Ba$_{2}$MgSe$_{2}$I$_{2}$ in #139, fixed Ba$_{2}$MgS$_{2}$I$_{2}$ cell by r²SCAN -> average nearest-neighbor distance 2.942 angstrom, average Se-site bond length (2 nearest neighbors) 2.506 angstrom